DFT results

* bond scission in cyclo[CH(SiH)CHCHCHCH]* giving (Cp)* and SiH* on the Si-terminated (210) facet of HfSi (cell edges b < c < a): RPBE//rev-vdW-DF2 Ea from the adsorbed reactant 0.61 eV
* CoSi (P213), free-standing 0.66 nm thick (100) film, 12 atomic layers, both faces Co/Si-terminated and cut 0.87 Å above the next Co/Si layer, with 5.2 Cl atoms/nm² adsorbed in an ordered layer on the top face: RPBE on rescaled r²SCAN geometries (remark: not checked against measurements) adsorption energy per Cl atom relative to ½ Cl2 (negative = bound, no ZPE) -1.54 eV
* dissociation of adsorbed TiBr into adsorbed Ti and Br on the Al-terminated Al3Ti(110) surface precovered with 5.7 Al(CH3) per nm², 1.4 nm² of surface per periodic cell: RPBE//rev-vdW-DF2 (remark: the layer has a lower arrangement that the search missed; the barrier may be too high, as the path starts above the reactants' lowest state; the saddle has no imaginary mode on a rigid slab; counts from the reactant's rearranged layer; the top may be too high, as its layer is in a higher form than the reactant's; the search may have missed a lower arrangement of the layer) transition-state destabilization relative to the clean surface, both energies referenced to the gas (positive = less stable) 0.23 eV
* C (Fd-3m), B(C)–S(C), charge-state-specific ground-state geometry: HSE06 lowest eigenvalue of the elastic dipole tensor in charge state 0 (positive for lattice expansion) 16.7 eV, intermediate principal elastic dipole component, charge 0 (sign convention: positive = expansive) 24.1 eV, largest eigenvalue of the defect force-dipole tensor at charge 0 (positive when the defect expands the lattice) 41.4 eV
* inward diffusion of F at the Al/Co-terminated CoAl(110) surface, the most weakly bound atom of an adsorbed layer of 4.4 F atoms/nm² (3 per cell), with the others left on the surface, from its most stable site on the surface to that up to 2.15 Å deep: rev-vdW-DF2 (remark: not checked against measurements) overall classical barrier height (ZPE excluded) 4.44 eV, change in the energy barrier on including zero-point energy 0 eV, prefactor of the rate constant at 300 °C 2.9e+12 s⁻¹
* WN (Pm-3m), He trapped at a vacancy of N: PBEsol on rescaled r²SCAN geometries (remark: not checked against measurements; a site further from the vacancy may bind it more) base-10 logarithm of the number of vacancies per host atom needed to bind half of the helium atoms at 100 °C -1.7, base-10 logarithm of the number of vacancies per host atom needed to bind half of the helium atoms at 400 °C -1.4, base-10 logarithm of the number of vacancies per host atom needed to bind half of the helium atoms at 800 °C -1.3
* reaction Cu(P(CH3)3)(acac)* → Cu(acac)* + P(CH3)3* on Al-terminated θ-CuAl2(001) precovered with 5.5 C2H5 per nm², 1.83 nm² cell, acac: acetylacetonate: RPBE//rev-vdW-DF2 (remark: the surface itself rearranges; the layer rearranges into a higher form than its reference, and a lower one may exist; a lower path, on which other bonds change too, may exist; any barrier to entering the layer is left out) Ea,app (from the gas-phase reactant) 3.57 eV
* an Al vacancy near the interface of Si3N4 on the polar faces of Al0.25Ga0.75N, 1.4 Å into the Al0.25Ga0.75N from interface 2, the N face, (000-1), of Al0.25Ga0.75N against Si3N4, at a site bonded to 4 N: HSE06 (remark: one site in one model; this method missed its lab check) 14N isotropic hyperfine interaction at the main spin-bearing atom, charge state -2 41.1 MHz
* β-Ga2O3, Li(Ga) defect, charge -1, spin 1/2, on the Ga site with 4 O at a mean 1.84 Å, about Cs symmetry, nucleus: Ga with 4 O at 1.83 to 1.86 Å, 4.27 Å from the atom with the most spin: DD-PBE0 on HSE06 geometries CQ(⁶⁹Ga) 15.8 MHz, ∫(ρ↑ − ρ↓) dV over the atom's Voronoi cell 0.000 electrons
* aqueous conversion of [Co(SO4)(OH)(H2O)4] (octahedral, singlet, ligand bound by 1 sulfuryl O) to [Co(SO4)(OH)(H2O)3] (octahedral, quintet, ligand bound by 2 sulfuryl O), balanced by liquid water; ligand, in any protonation state: sulfate: r²SCAN-D4/SMD//B3LYP-D4 with no outer waters (remark: not checked against measurements) change in standard Gibbs free energy at 25 °C 10.0 kJ/mol
* amorphous InGaZnO4 (cooled at 270 K/ps), Zn atom (bonded to 4 O; 3.61 Å from the defect) at an O vacancy with one H 3.5 Å away (charge -1; as H on metal; the missing O was bonded to 1 In and 3 Zn; the metals nearest to the vacant site are In at 1.6 Å, In at 1.8 Å, Zn at 2.0 Å, Zn at 3.6 Å and In at 3.9 Å): r²SCAN (remark: such values missed their lab check; a learned potential made the glass; metals trap two of the electrons, and in HSE06 such forms are almost never as stable as charge +1; includes a lasting rearrangement of the glass) ⁶⁷Zn NQCC (C_Q) 41.7 MHz, EFG tensor asymmetry 0.31
* the gas-phase protolysis MoI4 + HCOOH → Mo(HCOO)I3 + HI: r²SCAN-D4//ωB97X-D3(BJ) (remark: the same calculation in ωB97M-V missed its lab check on activation energies) enthalpic barrier at 298 K from infinitely separated reactants along the triplet reaction path 36.1 kJ/mol
* Os2Al3 (I4/mmm), unsupported (001) film with a thickness of 1.42 nm, made, slab of 10 atomic layers cleaved to leave Al 1.26 Å above the underlying Os plane on each face: PBEsol on rescaled r²SCAN geometries (remark: not checked against measurements) energy per atom relative to the bulk crystal at 0 K 0.197 eV per atom, surface excess energy based on nominal area at 0 K 1.64 J m-2
* AlN, Ge(Al)–V(N), total spin moment of 0 μB in the -2 charge state and 1 μB in the -3 charge state: DD-r²SCAN (3-/2-) triple acceptor level above the valence band 5.17 eV, (3-/2-) triple acceptor level below the conduction band 1.48 eV
* rutile TiO2 (P4_2/mnm), Pd(Ti) defect, total spin moment of 0 μB in the 0 charge state and 1 μB in the -1 charge state: HSE06 (remark: depends on the cell's size; such energies were too low in their lab check) vertical PL energy, conduction band electron captured by the defect at q = 0 0.61 eV, vertical absorption energy for exciting an electron from the defect at charge -1 to the conduction band 2.56 eV
* CuAl (C2/m), interstitial F next to a vacancy of Cu, vacancy on the 2a Cu site, cell with β = 125°: PBEsol + defect scattering theory (remark: not checked against measurements) average residual resistivity per at.% over crystal directions, dilute limit 9.17 μΩ cm per at.%
* INT2, acid hydrolysis of the Si–N bond of silicon nitride cluster Si(NHSiH3)(OH)2–NHSiH3 with H3O⁺ in water, 3 further explicit waters, etchant at 1 mol/L, associative path; at this point: adduct: B3LYP-D4/C-PCM Si–N distance to the leaving group 2.027 angstrom
* P on Si's site with added H near the interface of pseudomorphic Si0.5Ge0.5 on Si(001), 3.4 Å from interface 1 on the Si side: TASK (remark: one site in one model; one charge is only metastable; the passivant doesn't stay bonded at the defect; its depth differs with its charge; the same calculation in HSE06 missed its lab check) E(+2/0) − EV, with EV of Si0.5Ge0.5 -0.33 eV, E(+1/0) − EV, with EV of Si0.5Ge0.5 -0.40 eV
* am-In2O3, O atom (of a hydroxyl; neighbours In at 2.10 Å (which has 6 O), In at 2.27 Å (6 O), In at 2.48 Å (7 O); H at 0.973 Å; 0.97 Å from the defect) at interstitial H (charge +1; as a hydroxyl; nearest metals In at 2.4 Å, In at 2.4 Å, In at 2.5 Å, In at 2.7 Å and In at 3.5 Å), 1 eV broadening applied, energy calibrant: measured ZnO peak: r²SCAN with half a core hole (remark: not checked against measurements; a learned potential made the glass; the structure isn't a minimum in HSE06) X-ray absorption cross-section σ at O K-edge peak 1 of 2 1.09 Mb, O K-edge absorption cross section at the 2nd of 2 peaks 1.22 Mb
* amorphous InZnO_x (In/Zn = 1/5), O atom (bonded to 1 In and 2 Zn; 3.75 Å from the defect) at an O vacancy (charge +2; the missing O was bonded to 4 Zn; nearest metals Zn at 2.0 Å, Zn at 2.1 Å, Zn at 2.3 Å, Zn at 2.5 Å and Zn at 3.3 Å): r²SCAN (remark: not checked against measurements; a learned potential made the glass; includes a lasting rearrangement of the glass; without the cell's charged background, about 0.2 eV higher per unit of positive charge; with the core hole its sign may differ) initial-state O 1s binding energy relative to the average for oxygen in the defect-free film -0.06 eV, initial-state O 1s core-level shift (CLS) from the same atom's binding energy in the pristine structure 0.24 eV
* bare θ-TaN(0001), ending in Ta, ordered monolayer of the amine C10H6F17N (R-NH2 → RNH2*, R = 1H,1H,2H,2H-perfluorodecyl), 3.36 molecules per square nanometre, with 1 in the computational cell: BEEF-vdW on rev-vdW-DF2 geometries (remark: not checked against measurements; the uncoated surface has a lower, rebuilt form) per-molecule reaction energy ΔEr (from the uncoated surface and gaseous reactant, ΔEr < 0 favorable) -1.87 eV
* bilayer of a-Al2O3 on top of a-SiO2, Si atom (bonded to 4 O at 1.56 to 1.77 Å; 2.7 Å from the defect's centre; 1.2 Å into the amorphous SiO2 from the interface) at an O vacancy (charge +2; 2.9 Å into the amorphous SiO2 from the interface) in a stack: HSE06 (remark: one small model of the interface) ground-state IAO charge of Si 1.82 e
* single oxygen vacancy near the interface between (100)-oriented orthorhombic HfO2 and the amorphous Al2O3 beneath it, site in the amorphous Al2O3 film, 5.1 Å off interface 2, CN = 3 (Al): TASK (remark: one site in one model; a lower structure may be missing; the same calculation in HSE06 missed its lab check) thermodynamic transition level (+2/0) with respect to the valence band maximum of orthorhombic HfO2 2.73 eV
* an O vacancy with added F near the interface of orthorhombic Hf0.5Zr0.5O2(100) on amorphous SiO2, 1.8 Å into the orthorhombic Hf0.5Zr0.5O2 from interface 1: r²SCAN (remark: one site in one model; the defect moves or rebonds away from this site; not checked against measurements) binding energy (positive if bound) relative to interstitial F 3.5 Å into the orthorhombic Hf0.5Zr0.5O2 (Fermi level at the VBM of orthorhombic Hf0.5Zr0.5O2) 1.41 eV, binding energy (positive if bound) relative to interstitial F 3.5 Å into the orthorhombic Hf0.5Zr0.5O2 (Fermi level at mid-gap of orthorhombic Hf0.5Zr0.5O2) 1.41 eV